First-principles data

Q: What does harmonic transition-state theory on r²SCAN+rVV10//rev-vdW-DF2 give for *Ni(CO)2 decomposition to *Ni(CO) + *CO over the Ni/Si-terminated (010) facet of NiSi (lattice constants b < a < c) (remark: the same calculation in rev-vdW-DF2 missed its lab check on barriers)?
A: The log10 of the forward rate constant in s⁻¹ (200 °C) is 12.5, the log10 of the forward rate constant in s⁻¹ (300 °C) is 12.5, the log10 of the forward rate constant in s⁻¹ (400 °C) is 12.5 and the log10 of the backward rate constant in s⁻¹ (300 °C, per site at unit coverages) is 9.4.

Task: estimate the harmonic transition-state theory on optB88-vdW//rev-vdW-DF2 result for the dissociation of adsorbed CH2CHC into adsorbed CHCHC and H on Co(0001) (remark: the same calculation in rev-vdW-DF2 missed its lab check on barriers).
Answer: log10 of the forward rate constant in s⁻¹ (200 °C) 9.0, log10 of the forward rate constant in s⁻¹ (300 °C) 9.8, log10 of the forward rate constant in s⁻¹ (400 °C) 10.3 and log10 of the backward rate constant in s⁻¹ (300 °C, per site at unit coverages) 8.7

Q: What does harmonic transition-state theory on rev-vdW-DF2 give for the dissociation of adsorbed CH3C into adsorbed CH2C and H on Ru(10-15) (remark: this method missed its lab check on barriers)?
A: The log10 of the forward rate constant in s⁻¹ (200 °C) is 8.3, the log10 of the forward rate constant in s⁻¹ (300 °C) is 9.0, the log10 of the forward rate constant in s⁻¹ (400 °C) is 9.5 and the log10 of the backward rate constant in s⁻¹ (300 °C, per site at unit coverages) is 4.4.

Task: estimate the harmonic transition-state theory on RPBE//rev-vdW-DF2 result for the reaction AlH(CH3)2Cl* → AlH(CH3)Cl* + CH3* on Al-terminated Al3Ta(110).
Answer: log10 of the forward rate constant in s⁻¹ (200 °C) 1.7, log10 of the forward rate constant in s⁻¹ (300 °C) 3.3, log10 of the forward rate constant in s⁻¹ (400 °C) 4.5 and log10 of the backward rate constant in s⁻¹ (300 °C, per site at unit coverages) 1.4

Q: What does harmonic transition-state theory on RPBE//rev-vdW-DF2 give for Ti(N(CH3)2)(NH2)* + H* → Ti(NH2)* + HN(CH3)2* on the N/Ti-terminated TiN(100) surface (remark: the saddle is only one stage's, and another may be higher; DFT didn't follow the whole path)?
A: The log10 of the forward rate constant in s⁻¹ (200 °C, per site at unit coverages) is -3.2, the log10 of the forward rate constant in s⁻¹ (300 °C, per site at unit coverages) is -0.3, the log10 of the forward rate constant in s⁻¹ (400 °C, per site at unit coverages) is 1.8 and the log10 of the backward rate constant in s⁻¹ (300 °C, per site at unit coverages) is 9.5.

Task: estimate the harmonic transition-state theory on rev-vdW-DF2 result for P2* dissociation to 2 P* on Ir(211) (remark: this method missed its lab check on barriers; a pose with a barely broken bond is lower).
Answer: log10 of the forward rate constant in s⁻¹ (200 °C) 12.4, log10 of the forward rate constant in s⁻¹ (300 °C) 12.5 and log10 of the forward rate constant in s⁻¹ (400 °C) 12.5

Q: What does harmonic transition-state theory on r²SCAN+rVV10//rev-vdW-DF2 give for the reaction Ti(C2H5)(CH3)Cl2* → Ti(C2H4)(CH3)Cl2* + H* on Al-terminated γ-TiAl(110) (remark: the same calculation in rev-vdW-DF2 missed its lab check on barriers; the slab's lower magnetic state isn't used; further bonds break past the saddle)?
A: The log10 of the forward rate constant in s⁻¹ (200 °C) is 3.0, the log10 of the forward rate constant in s⁻¹ (300 °C) is 4.8, the log10 of the forward rate constant in s⁻¹ (400 °C) is 6.0 and the log10 of the backward rate constant in s⁻¹ (300 °C, per site at unit coverages) is 4.7.

Task: estimate the harmonic transition-state theory on optB88-vdW//rev-vdW-DF2 result for the reaction RhO(acac)* → RhO* + acac* on Rh(111) (acac: acetylacetonate) (remark: the same calculation in rev-vdW-DF2 missed its lab check on barriers; DFT didn't follow the whole path).
Answer: log10 of the forward rate constant in s⁻¹ (200 °C) -0.6, log10 of the forward rate constant in s⁻¹ (300 °C) 1.9, log10 of the forward rate constant in s⁻¹ (400 °C) 3.6 and log10 of the backward rate constant in s⁻¹ (300 °C, per site at unit coverages) 9.2

Q: What does harmonic transition-state theory on rev-vdW-DF2 give for the surface reaction Zn(C2H5)2_ads → Zn(C2H5)_ads + C2H5_ads over Mo(110) (remark: this method missed its lab check on barriers; the saddle has no imaginary mode on a rigid slab; it probably has a faster way to split)?
A: The log10 of the forward rate constant in s⁻¹ (200 °C) is 12.4, the log10 of the forward rate constant in s⁻¹ (300 °C) is 12.4, the log10 of the forward rate constant in s⁻¹ (400 °C) is 12.4, the log10 of the backward rate constant in s⁻¹ (300 °C, per site at unit coverages) is 5.2 and the log10 of the reaction probability per collision from the gas (300 °C) is 0.0.

Q: What does harmonic transition-state theory on RPBE//rev-vdW-DF2 give for the reaction Si3H8* → SiH3SiH2SiH2* + H* on Si-terminated C49-TiSi2(021) (axes a < c < b) (remark: an adsorbate has partly split; the barrier may be too low, as DFT didn't follow the whole path; the reactant is unbound in this method, so this means little)?
A: The log10 of the forward rate constant in s⁻¹ (200 °C) is 11.3, the log10 of the forward rate constant in s⁻¹ (300 °C) is 11.6 and the log10 of the forward rate constant in s⁻¹ (400 °C) is 11.9.

Q: What does harmonic transition-state theory on optB88-vdW//rev-vdW-DF2 give for the reaction Mo(N(CH3)2)3(NH2)* → Mo(HN(CH3)2)(N(CH3)2)2(NH)* on Mo/N-terminated β-Mo2N(001) (remark: the same calculation in rev-vdW-DF2 missed its lab check on barriers)?
A: The log10 of the forward rate constant in s⁻¹ (200 °C) is -1.6, the log10 of the forward rate constant in s⁻¹ (300 °C) is 0.9, the log10 of the forward rate constant in s⁻¹ (400 °C) is 2.7 and the log10 of the backward rate constant in s⁻¹ (300 °C) is 2.1.

Q: What does harmonic transition-state theory on rev-vdW-DF2 give for the dissociation of adsorbed NH2NH into adsorbed NHNH and H on Ni(111) (remark: this method missed its lab check on barriers)?
A: The log10 of the forward rate constant in s⁻¹ (200 °C) is 2.7, the log10 of the forward rate constant in s⁻¹ (300 °C) is 4.6, the log10 of the forward rate constant in s⁻¹ (400 °C) is 6.0 and the log10 of the backward rate constant in s⁻¹ (300 °C, per site at unit coverages) is 4.2.

Task: estimate the harmonic transition-state theory on r²SCAN+rVV10//rev-vdW-DF2 result for the reaction cyclo[CH(Si)CHCHCHCH]* → (Cp)* + Si* on Si-terminated MnP-type RhSi(011) (axes b < a < c) (remark: the same calculation in rev-vdW-DF2 missed its lab check on barriers).
Answer: log10 of the forward rate constant in s⁻¹ (200 °C) 9.0, log10 of the forward rate constant in s⁻¹ (300 °C) 9.8, log10 of the forward rate constant in s⁻¹ (400 °C) 10.4 and log10 of the backward rate constant in s⁻¹ (300 °C, per site at unit coverages) 8.4

Task: estimate the harmonic transition-state theory on optB88-vdW//rev-vdW-DF2 result for the reaction SiHCl2* → SiCl2* + H* on Ru/Si-terminated CsCl-type RuSi(110) (remark: the same calculation in rev-vdW-DF2 missed its lab check on barriers).
Answer: log10 of the forward rate constant in s⁻¹ (200 °C) 9.2, log10 of the forward rate constant in s⁻¹ (300 °C) 10.0, log10 of the forward rate constant in s⁻¹ (400 °C) 10.6 and log10 of the backward rate constant in s⁻¹ (300 °C, per site at unit coverages) 10.5

Task: estimate the harmonic transition-state theory on rev-vdW-DF2 result for the decomposition of adsorbed NH3 to adsorbed NH2 and adsorbed H on the nitrogen-terminated (10-11) face of ε-TaN (remark: this method missed its lab check on barriers).
Answer: log10 of the forward rate constant in s⁻¹ (200 °C) 5.1, log10 of the forward rate constant in s⁻¹ (300 °C) 6.3, log10 of the forward rate constant in s⁻¹ (400 °C) 7.1, log10 of the backward rate constant in s⁻¹ (300 °C, per site at unit coverages) -4.5 and log10 of the reaction probability per collision from the gas (300 °C) 0.0

Q: What does harmonic transition-state theory on RPBE//rev-vdW-DF2 give for the reaction Al(CH3CH(CH2)CH3)Cl* → AlCl* + CH3CH(CH2)CH3* on Al/Ir-terminated IrAl(110)?
A: The log10 of the forward rate constant in s⁻¹ (200 °C) is 3.7, the log10 of the forward rate constant in s⁻¹ (300 °C) is 5.1, the log10 of the forward rate constant in s⁻¹ (400 °C) is 6.2 and the log10 of the backward rate constant in s⁻¹ (300 °C, per site at unit coverages) is 3.9.

Q: What does harmonic transition-state theory on rev-vdW-DF2 give for the reaction B2* → 2 B* on Ni-terminated δ-Ni2Si(100) (axes b < a < c) (remark: this method missed its lab check on barriers; the saddle has no imaginary mode on a rigid slab; the surface itself rearranges)?
A: The log10 of the forward rate constant in s⁻¹ (200 °C) is 9.1, the log10 of the forward rate constant in s⁻¹ (300 °C) is 9.8 and the log10 of the forward rate constant in s⁻¹ (400 °C) is 10.3.

Task: estimate the harmonic transition-state theory on r²SCAN+rVV10//rev-vdW-DF2 result for the reaction Co(tmeda)Cl* → CoCl* + tmeda* on Al/Co-terminated CoAl(110) (tmeda: tetramethylethylenediamine) (remark: the same calculation in rev-vdW-DF2 missed its lab check on barriers; the energy of spin polarization is rev-vdW-DF2's; may be too high, as its change with spin is borrowed; only an estimate, as no saddle converged; the slab's lower magnetic state isn't used).
Answer: log10 of the forward rate constant in s⁻¹ (200 °C) 4.2, log10 of the forward rate constant in s⁻¹ (300 °C) 5.7 and log10 of the forward rate constant in s⁻¹ (400 °C) 6.8

Q: What does harmonic transition-state theory on optB88-vdW//rev-vdW-DF2 give for the surface reaction MoBr2_ad → MoBr_ad + Br_ad on Si-terminated MoSi2(112) (tetragonal phase) in the presence of 12.1 coadsorbed O per nm² (surface cell area 1.24 nm²) (remark: the same calculation in rev-vdW-DF2 missed its lab check on clean surfaces' barriers; the surface itself rearranges; a bond is so stretched that an adsorbate may be little more than its pieces; the layer has a lower arrangement that the search missed; the saddle has no imaginary mode on a rigid slab; may include a further rebuilding of the surface)?
A: The log10 of the forward rate constant in s⁻¹ (200 °C) is 4.0, the log10 of the forward rate constant in s⁻¹ (300 °C) is 5.5 and the log10 of the forward rate constant in s⁻¹ (400 °C) is 6.5.

Task: estimate the harmonic transition-state theory on optB88-vdW//rev-vdW-DF2 result for the reaction acac* → CH3C(O)CHC(CH2)O* + H* on Si-terminated CoSi2(111) (acac: acetylacetonate) (remark: the same calculation in rev-vdW-DF2 missed its lab check on barriers).
Answer: log10 of the forward rate constant in s⁻¹ (200 °C) 6.4, log10 of the forward rate constant in s⁻¹ (300 °C) 7.3, log10 of the forward rate constant in s⁻¹ (400 °C) 8.0 and log10 of the backward rate constant in s⁻¹ (300 °C, per site at unit coverages) 5.5

Q: What does harmonic transition-state theory on RPBE//rev-vdW-DF2 give for loss of one I atom from adsorbed SiF3I to the surface, forming SiF3* and I*, on Si-terminated Mo3Si(110) (remark: the reactant is unbound in this method, so this means little)?
A: The log10 of the forward rate constant in s⁻¹ (200 °C) is 9.5, the log10 of the forward rate constant in s⁻¹ (300 °C) is 10.0 and the log10 of the forward rate constant in s⁻¹ (400 °C) is 10.4.

Task: estimate the harmonic transition-state theory on rev-vdW-DF2 result for decomposition of adsorbed Co(PF3)3 to adsorbed Co(PF3)2 and adsorbed PF3 on Co/Si-terminated CoSi(100) (remark: this method missed its lab check on barriers; no saddle, as the path falls straight to the products).
Answer: log10 of the forward rate constant in s⁻¹ (200 °C) 11.2, log10 of the forward rate constant in s⁻¹ (300 °C) 11.4 and log10 of the forward rate constant in s⁻¹ (400 °C) 11.6

Q: What does harmonic transition-state theory on rev-vdW-DF2 give for the reaction AlFI* → AlF* + I* on Al-terminated Al3Ti(110) (remark: this method missed its lab check on barriers)?
A: The log10 of the forward rate constant in s⁻¹ (200 °C) is 10.6, the log10 of the forward rate constant in s⁻¹ (300 °C) is 11.1, the log10 of the forward rate constant in s⁻¹ (400 °C) is 11.4 and the log10 of the backward rate constant in s⁻¹ (300 °C, per site at unit coverages) is 12.7.

Q: What does harmonic transition-state theory on optB88-vdW//rev-vdW-DF2 give for loss of one I atom from adsorbed SiCl2I2 to the surface, forming SiCl2I* and I*, on Si-terminated TaSi2(10-12) (remark: the same calculation in rev-vdW-DF2 missed its lab check on barriers)?
A: The log10 of the forward rate constant in s⁻¹ (200 °C) is 11.5, the log10 of the forward rate constant in s⁻¹ (300 °C) is 11.7, the log10 of the forward rate constant in s⁻¹ (400 °C) is 11.8 and the log10 of the reaction probability per collision from the gas (300 °C) is -0.4.

Q: What does harmonic transition-state theory on optB88-vdW//rev-vdW-DF2 give for decomposition of adsorbed CHCHCH to adsorbed C2H2 and adsorbed CH on Al/Ni-terminated NiAl(110) (remark: the same calculation in rev-vdW-DF2 missed its lab check on barriers)?
A: The log10 of the forward rate constant in s⁻¹ (200 °C) is 2.2, the log10 of the forward rate constant in s⁻¹ (300 °C) is 4.1, the log10 of the forward rate constant in s⁻¹ (400 °C) is 5.4 and the log10 of the backward rate constant in s⁻¹ (300 °C, per site at unit coverages) is 4.4.

Q: What does harmonic transition-state theory on r²SCAN+rVV10//rev-vdW-DF2 give for the decomposition of chemisorbed or physisorbed HfHCl to surface-bound HfH and Cl on Hf/N-terminated HfN(100) (remark: the same calculation in rev-vdW-DF2 missed its lab check on barriers; the program warned about an electronic state)?
A: The log10 of the forward rate constant in s⁻¹ (200 °C) is 0.5, the log10 of the forward rate constant in s⁻¹ (300 °C) is 2.7, the log10 of the forward rate constant in s⁻¹ (400 °C) is 4.1 and the log10 of the backward rate constant in s⁻¹ (300 °C, per site at unit coverages) is 9.2.

Q: What does harmonic transition-state theory on r²SCAN+rVV10//rev-vdW-DF2 give for the dissociation of adsorbed CH3CHCH2 into adsorbed CH3CHCH and H on W(110) (remark: the same calculation in rev-vdW-DF2 missed its lab check on barriers)?
A: The log10 of the forward rate constant in s⁻¹ (200 °C) is 11.2, the log10 of the forward rate constant in s⁻¹ (300 °C) is 11.6, the log10 of the forward rate constant in s⁻¹ (400 °C) is 11.8, the log10 of the backward rate constant in s⁻¹ (300 °C, per site at unit coverages) is 3.7 and the log10 of the reaction probability per collision from the gas (300 °C) is 0.0.

Task: estimate the harmonic transition-state theory on r²SCAN+rVV10//rev-vdW-DF2 result for the dissociation step *CNH → *NH + *C on the Si-terminated (110) facet of Mo5Si3 (remark: the same calculation in rev-vdW-DF2 missed its lab check on barriers).
Answer: log10 of the forward rate constant in s⁻¹ (200 °C) -1.9, log10 of the forward rate constant in s⁻¹ (300 °C) 0.7, log10 of the forward rate constant in s⁻¹ (400 °C) 2.4 and log10 of the backward rate constant in s⁻¹ (300 °C, per site at unit coverages) -4.6

Task: estimate the harmonic transition-state theory on r²SCAN+rVV10//rev-vdW-DF2 result for the reaction C2H6* → 2 CH3* on Al/Sc-terminated Al3Sc(111) (remark: the same calculation in rev-vdW-DF2 missed its lab check on barriers).
Answer: log10 of the forward rate constant in s⁻¹ (200 °C) -13.1, log10 of the forward rate constant in s⁻¹ (300 °C) -8.5, log10 of the forward rate constant in s⁻¹ (400 °C) -5.2, log10 of the backward rate constant in s⁻¹ (300 °C, per site at unit coverages) -7.7 and log10 of the reaction probability per collision from the gas (300 °C) -20.3

Task: estimate the harmonic transition-state theory on RPBE//rev-vdW-DF2 result for the reaction W(CH3)5* → W(CH3)4* + CH3* on Si-terminated tetragonal WSi2(112) (remark: further bonds break past the saddle).
Answer: log10 of the forward rate constant in s⁻¹ (200 °C) 13.0, log10 of the forward rate constant in s⁻¹ (300 °C) 13.1, log10 of the forward rate constant in s⁻¹ (400 °C) 13.1 and log10 of the backward rate constant in s⁻¹ (300 °C, per site at unit coverages) -8.7

Q: What does harmonic transition-state theory on RPBE//rev-vdW-DF2 give for the reaction CH3CCHCCH* → CH3CCH* + CHC* on Si-terminated NiSi2(111)?
A: The log10 of the forward rate constant in s⁻¹ (200 °C) is -5.6, the log10 of the forward rate constant in s⁻¹ (300 °C) is -2.2, the log10 of the forward rate constant in s⁻¹ (400 °C) is 0.2 and the log10 of the backward rate constant in s⁻¹ (300 °C, per site at unit coverages) is 8.4.